DFT results

Within DD-RSH-CAM, interstitial B in zinc-blende AlP in F-43m is found to have a nearest-neighbour distance d<sub>NN</sub> of B (neighbour: P), charge +3 of 1.96 Å, a nearest-neighbour distance d<sub>NN</sub> of B (neighbour: P), charge +2 of 2.03 Å, a nearest-neighbour distance d<sub>NN</sub> of B (neighbour: P), charge +1 of 1.73 Å, a nearest-neighbour distance d<sub>NN</sub> of B (neighbour: P), charge 0 of 2.04 Å and a nearest-neighbour distance d<sub>NN</sub> of B (neighbour: P), charge -1 of 1.82 Å.